DFT results

When Ti (space group R-3m) (+1.6% uniaxial strain along [1-100]) is calculated with r²SCAN, the DOS within ~0.2 eV of E<sub>F</sub> is 1.110 states/eV per atom, the average band velocity magnitude at E<sub>F</sub> is 2.949 10⁵ m/s, the ΔE vs. the undeformed cell is 1.563 meV per atom and the uniaxial stress (tension positive) is 1.961 GPa.

We ran HSE06 on NiSe<sub>6</sub>V<sub>2</sub> (space group C2/m) (in the NiNb<sub>2</sub>Se<sub>6</sub> lattice) and found that its DOS within ~0.2 eV of E<sub>F</sub> is 0.156 states/eV per atom.

We ran PBEsol+SOC on GdLi2Au3 (space group P4/mmm) and found that its DOS within ~0.2 eV of E<sub>F</sub> is 0.553 states/eV per atom, its maximum local spin moment is 6.774 μ_B and its largest orbital moment magnitude on any atom is 0.071 μ_B.

We ran r2SCAN-L on Cu<sub>2</sub>MnNi<sub>5</sub> (space group I4/mmm) (under 12 GPa) and found that its DOS within ~0.2 eV of E<sub>F</sub> is 0.785 states/eV per atom, its DOS spin polarization near E<sub>F</sub> is -11.39 % and its maximum local spin moment is 3.182 μ_B.

When Fe<sub>4</sub>MnNi<sub>3</sub> (space group Pmm2) is calculated with r²SCAN, the DOS within ~0.2 eV of E<sub>F</sub> is 0.816 states/eV per atom, the DOS spin polarization near E<sub>F</sub> is -60.74 % and the maximum local spin moment is 3.173 μ_B.

We ran PBEsol on CrSi<sub>4</sub>Ti<sub>3</sub> (space group R-3m) and found that its DOS within ~0.2 eV of E<sub>F</sub> is 0.548 states/eV per atom.

We ran r2SCAN+rVV10 on Lu3ScGe4 (space group Cm) and found that its DOS within ~0.2 eV of E<sub>F</sub> is 0.408 states/eV per atom.

We ran vdW-DF-C09 on BiIrTi<sub>6</sub> (space group Pm-3) (under 6 GPa) and found that its DOS within ~0.2 eV of E<sub>F</sub> is 1.099 states/eV per atom.

We ran r2SCAN-L on CrWPt6 (space group P-6m2) and found that its DOS within ~0.2 eV of E<sub>F</sub> is 1.033 states/eV per atom, its DOS spin polarization near E<sub>F</sub> is 27.55 % and its maximum local spin moment is 3.222 μ_B.

We ran PBEsol on Co<sub>7</sub>Si (space group Fm-3m) and found that its DOS within ~0.2 eV of E<sub>F</sub> is 1.280 states/eV per atom, its DOS spin polarization near E<sub>F</sub> is -56.00 % and its maximum local spin moment is 1.553 μ_B.

We ran WC on InBi (space group P4/nmm) (+1.5% biaxial strain in the (100) plane) and found that its DOS within ~0.2 eV of E<sub>F</sub> is 0.283 states/eV per atom and its average band velocity magnitude at E<sub>F</sub> is 6.597 10⁵ m/s.

When NiAs-type PtSn (space group P63/mmc) (+0.75% biaxial strain in the (11-20) plane) is calculated with r²SCAN, the DOS within ~0.2 eV of E<sub>F</sub> is 0.356 states/eV per atom, the average band velocity magnitude at E<sub>F</sub> is 9.982 10⁵ m/s, the ΔE vs. the undeformed cell is 1.328 meV per atom and the ⟨σ<sub>∥</sub>⟩ (tension positive) is 1.486 GPa.